Calculated properties

Compound & Space group & Theory & Result \\
\hline
CeCl8Cs2 & C2/m & hybrid DFT (HSE06) & computed smallest valence-to-conduction band separation at the same k-point 3.19 eV; computed energy gap including spin-orbit interaction 3.10 eV \\
Pt-Ag-Au compound PtAgAu$_{2}$ & P4/mmm, #123 & DFT (r2SCAN) & enthalpy of formation -0.03 eV per atom \\
Mo-Pd-Au compound MoPd$_{2}$Au & P4/mmm, #123 & DFT (r2SCAN) & C11 351 GPa; C12 103 GPa; C13 153 GPa; C33 257 GPa; C44 72.8 GPa; C66 42.0 GPa \\
K$_{2}$Mn(OH)$_{6}$ & R$\bar{3}$, #148 & r²SCAN+U & n-type DOS effective mass 6.2 m₀; effective density of states in the conduction band at room temperature 3.9e+20 per cm³; separation between the lowest conduction band and the next one of the same spin 0.05 eV; hole effective mass 25 m₀; hole DOS effective mass 26 m₀; valence band effective density of states N$_{v}$ at room temperature 3.3e+21 per cm³ \\
scandium titanium germanide (Sc$_{2}$Ti$_{3}$Ge$_{4}$) & P2$_{1}$/c, #14 & DFT (r2SCAN) & shortest Ti–Ge distance 2.55 Å; shortest Sc–Ge distance 2.74 Å \\
Cu2NiO4 & C2/c & r²SCAN+U & n-type DOS effective mass 8.0 m₀; effective density of states in the conduction band at room temperature 5.6e+20 per cm³; separation between the lowest conduction band and the next one of the same spin 0.06 eV; hole effective mass 3.7 m₀; hole DOS effective mass 4.0 m₀; valence band effective density of states N$_{v}$ at room temperature 2e+20 per cm³ \\
Rh$_{2}$S$_{2}$IBr & Cm, #8 & r²SCAN+rVV10 & energy above the hull (EAH) 65 meV/atom; E$_{coh}$ 3.95 eV per atom; crystallographic density D$_{x}$ 5.83 g/cc; formation energy E$_{f}$ calculated with spin–orbit coupling (SOC) -0.493 eV per atom \\
La-Zr-Ir-Al compound LaZrIr$_{2}$Al & I$\bar{4}$m2, #119 & DFT (r2SCAN) & imaginary part of the interband dielectric function at 3 eV 15; imaginary part of the interband dielectric function at 5 eV 9.0 \\
calcium chromate (CaCrO$_{4}$) & Cmcm, #63 & DFT (r2SCAN) & chromium 3d occupation number per atom 3.9; occupied Cr 3d band centre relative to the VBM -3.76 eV; oxygen 2p occupation number per atom 4.8; occupied O 2p band centre relative to the VBM -2.13 eV \\
ZrSn(BO$_{3}$)$_{2}$ & R$\bar{3}$, #148 & DFT (r2SCAN) & energy above the hull (EAH) 81 meV/atom; E$_{coh}$ 6.46 eV per atom; crystallographic density D$_{x}$ 4.48 g/cc; formation energy E$_{f}$ calculated with spin–orbit coupling (SOC) -2.614 eV per atom \\
K$_{2}$Fe$_{4}$Cm$_{2}$O$_{11}$ & Cmmm, #65 & hybrid DFT (HSE06) & maximum magnitude of the sphere-integrated Cm moment 6.55 Bohr magnetons; maximum magnitude of the atomic-sphere moment μ(Fe) 3.71 Bohr magnetons; maximum magnitude of the atomic-sphere moment μ(O) 0.12 Bohr magnetons \\
FeCrO2F2 & Pmm2 & r²SCAN+U+rVV10 & electron effective mass along the a axis 1.4 m₀ \\
barium cerium nitride (BaCeN$_{2}$) & P6$_{3}$/mmc, #194 & DFT (r2SCAN) & nitrogen 2p occupation number per atom 4.1; occupied N 2p band centre relative to the VBM -1.32 eV \\
Ca8MgCu2 & C2/m & DFT (r2SCAN) & hyperbolic bandwidth 0.00 eV; average interband ε₂ between 800 and 2500 nm 37 \\
Ni-Cu-Zn compound NiCu$_{4}$Zn$_{5}$ & P4/mmm, #123 & DFT (r2SCAN) & real relative permittivity (n² − k²) at 633 nm -14; imaginary part of the dielectric constant at a wavelength of 633 nm 5.8 \\
Hf-Nb-Ga compound HfNb$_{2}$Ga & Cmcm, #63 & DFT (r2SCAN) & absorption cross section per unit volume of a small sphere in water from 400 to 700 nm 15 μm²/μm³; absorption cross section per unit volume of a small sphere in water from 700 to 1350 nm 4.3 μm²/μm³ \\
K2CrO3(SO4) & P21/c & DFT (r2SCAN) & n-type DOS effective mass 14 m₀; effective density of states in the conduction band at room temperature 1.3e+21 per cm³; ΔE to next CB 0.00 eV; hole DOS effective mass 23 m₀; valence band effective density of states N$_{v}$ at room temperature 2.8e+21 per cm³; E(VB) − E(VB−1) 0.00 eV \\
Sr-Pd-Ga compound SrPdGa & P2$_{1}$/c, #14 & DFT (r2SCAN) & hyperbolic bandwidth 0.00 eV; average interband ε₂ between 800 and 2500 nm 38 \\
Sr$_{3}$Pb$_{3}$Cu$_{3}$O$_{8}$Cl & Pm, #6 & r²SCAN+U+rVV10 & V$_{zz}$ at the Cl nucleus 0.38 ×10²¹ V/m²; electric field gradient asymmetry η at the chlorine nucleus 0.91; absolute value of the nuclear quadrupole coupling constant of chlorine 0.751 MHz; max. NQR freq. (Cl) 0.424 MHz \\
Ti2CuGa2 & P4/mbm & DFT (r2SCAN) & imaginary part of the interband dielectric function at 3 eV 12; imaginary part of the interband dielectric function at 5 eV 10 \\
h-yttrium indium oxide & - & DFT (r2SCAN) & electron effective mass m* 0.41 m₀ \\
bismuth copper iridium oxide (Bi$_{2}$CuIrO$_{6}$) & P$\bar{1}$, #2 & r²SCAN+U & average Bader volume of Bi 17.0 Å3; average Bader volume of Cu 10.2 Å3; average Bader volume of Ir 12.0 Å3; average Bader volume of O 11.7 Å3 \\
PI3 & P-31m & r²SCAN+rVV10 & E(VB) − E(VB−1) 0.03 eV \\
Sr-In-Ga compound Sr$_{3}$In$_{2}$Ga$_{4}$ & C2/m, #12 & DFT (r2SCAN) & average Bader volume of Sr 21.6 Å3; average Bader volume of In 34.6 Å3; average Bader volume of Ga 29.6 Å3 \\